Calculated properties

HSE06+D3(BJ) predicts that a neutral S vacancy (site 4 of 5) in Sn4PtS10 (P-3m1) (45-atom cell) has a theoretical largest gap near EF of 1.517 eV and a theoretical energy of the lowest unoccupied state relative to the highest occupied state of 1.517 eV.
r²SCAN predicts that the (112̄0) facet of NiAgF₂ (nickel silver fluoride) (R3̄m) (thickness t = 8.7 Å) has a vacuum work function of 3.80 eV.
HSE gives a substitutional Ti impurity at the Sc site in Mg₉LaSc₂ intermetallic (C2/m) (1/6 substitution) a N(E) within ~0.4 eV of EF of 0.604 states/eV per atom, a spin polarisation near the Fermi level of 1.87 %, a total spin moment per cell of 3.615 μB and a highest spin magnetic moment among all atomic sites of 2.072 μB.
r²SCAN gives Ra₂ZrO₄ (radium zirconium oxide) (I4/mmm) an a-axis lattice constant of 4.239 Å and a c lattice constant of 13.93 Å.
GGA-PBEsol gives KNaSr2Br6 (R3) an effective mass of electrons of 0.35 m_0.
PET-OMAD-S (machine-learned potential) gives a substitutional Sb impurity at the Ta site in L12 TaCo₃ (Pm3̄m) (1/8 substitution) a ΔE_sub of 1.43 eV.
PET-OMat-S (machine-learned potential) predicts that Mn4Pt4Ni5 (I4/m) (remark: not the ground state) has a stiffness matrix element C44 of 102.7 GPa, a Γ-point frequency of the computational cell's topmost phonon branch of 256.1 1/cm, a Poisson's ratio (Voigt–Reuss–Hill average) of 0.304, a longitudinal sound speed in the polycrystalline material of 4.478 km s⁻¹, a S-wave velocity of the polycrystalline material of 2.375 km s⁻¹ and a Debye temperature from elastic wave velocities of 334.5 K.
r²SCAN predicts that the (110) facet of MgZnGa intermetallic (C2/m) (thickness t = 11.1 Å) has a surface energy of 1.02 J m⁻².
r²SCAN predicts that a substitutional Sc impurity at the Cd site in ilmenite cadmium metastannate (1/8 substitution) has an a-axis lattice constant of 5.486 Å, a c lattice constant of 14.94 Å, a ⟨d⟩ from the doped site to its 6 NNs of 2.186 Å and a lattice volume change on a per-atom basis of -0.194 %.
HISS gives a neutral vacancy on the Cr sublattice in Cr₄AlTe₈ (chromium aluminum telluride) (F4̄3m) (26 atoms/cell) a total spin moment per cell of 16.9 μB and a highest spin magnetic moment among all atomic sites of 3.499 μB.
GGA-PBEsol predicts that a neutral vacancy on the Sn sublattice in ZnAl₂SnN₄ (zinc aluminum tin nitride) (Pm) (32 atoms/cell) (remark: doubtful: the moment doesn't fit the electron count, so bands are partly filled on this k-mesh) has a total spin moment per cell of 3.569 μB and a highest spin magnetic moment among all atomic sites of 0.766 μB.
MS0 gives a neutral Ag-on-Ni antisite in ZrNi4Ag (F-43m) (24-atom cell) a N(E) within ~0.4 eV of EF of 0.598 states/eV per atom.